When the (11-20) face of tantalum tungsten molybdenum phosphide TaWMo₂P₄ (P3m1) (film 8.1 angstroms in thickness) is calculated with optB88-vdW (remark: doubtful: it includes the strain energy of another functional's geometry), the surface energy σ is 2.58 J/m^2.
We ran r2SCAN meta-GGA on the (001) face of La-In-Bi compound LaIn₃Bi₂ (C2/c) (film 9.2 angstroms in thickness) and found that its surface energy σ is 0.29 J/m^2.
We ran r2SCAN meta-GGA on the (010) face of bismuth vanadium oxide BiVO₄ (Pbcn) (film 5.9 angstroms in thickness) and found that its surface energy σ is 0.32 J/m^2.
We ran HSE06 hybrid DFT on the (11-20) face of lanthanum platinum selenide La₂PtSe (R-3m) (film 12.4 angstroms in thickness) (remark: doubtful: it includes the strain energy of another functional's geometry) and found that its surface energy σ is 0.88 J/m^2.
We ran r2SCAN+SOC on the (100) face of niobium palladium silicide Nb₂PdSi₂ (P4/mbm) (film 15.9 angstroms in thickness) (remark: doubtful: it includes the strain energy of another functional's geometry) and found that its surface energy σ is 2.47 J/m^2.
We ran EAM (force field) on the (100) surface of AuCu5 (Cmmm) (11.0 Å film) and found that its surface energy σ is 1.48 J/m^2.
We ran DFT-LDA on the (100) surface of Ag7Cu (Cmmm) (11.7 Å film) (remark: doubtful: it includes the strain energy of another functional's geometry) and found that its surface energy σ is 1.36 J/m^2.
When the (100) face of magnesium mercury selenide Mg₃Hg₂Se₅ (I-4m2) (film 8.5 angstroms in thickness) is calculated with DFT (PBEsol), the surface energy σ is 0.36 J/m^2.
We ran PET-OMAD-S (machine-learned potential) on the (110) surface of Nb3Au (P4/mmm) (9.5 Å film) and found that its surface energy σ is 1.97 J/m^2.
When the (0001) face of Ta-Co-Au compound Ta₂Co₃Au₂ (R-3m) (film 19.9 angstroms in thickness) is calculated with MACE-MPA-0 (machine-learned potential), the surface energy σ is 1.18 J/m^2.
When the (11-20) face of Pt-Ni compound Pt₃Ni (R-3m) (film 5.4 angstroms in thickness) is calculated with r2SCAN meta-GGA, the surface energy σ is 2.25 J/m^2.
We ran optB88-vdW on the (11-20) surface of delta-Pd2Al3 (P-3m1) (4.2 Å film) (remark: doubtful: it includes the strain energy of another functional's geometry) and found that its surface energy σ is 1.43 J/m^2.
When the (100) surface of Rb2NaLaF6 (I4/m) (9.5 Å film) is calculated with r2SCAN meta-GGA (remark: doubtful: it includes the strain energy of another functional's geometry), the surface energy σ is 0.52 J/m^2.
When the (100) surface of Cu8GaAl2 (P-1) (10.6 Å film) is calculated with DFT-LDA (remark: doubtful: it includes the strain energy of another functional's geometry), the surface energy σ is 1.91 J/m^2.
We ran rev-vdW-DF2 on the (11-20) face of Mg-Rh-Pd-Au compound Mg₄RhPd₂Au (R-3m) (film 11.1 angstroms in thickness) (remark: doubtful: it includes the strain energy of another functional's geometry) and found that its surface energy σ is 1.28 J/m^2.
When the (110) surface of Ir4Rh (I4/m) (12.8 Å film) is calculated with r2SCAN+SOC (remark: doubtful: it includes the strain energy of another functional's geometry), the surface energy σ is 3.31 J/m^2.